First-principles data

compound; case; theory; remark; segregation energy at the most favorable segregation site, referenced to the lowest-energy bulk Cu site (negative means segregation is favorable) [eV]
Al-doped Σ5 (310)[001] symmetric tilt grain boundary in fcc Cu; areal solute density 1.24 atoms/nm²; PBEsol; the same calculation in r2SCAN missed its lab check; -0.25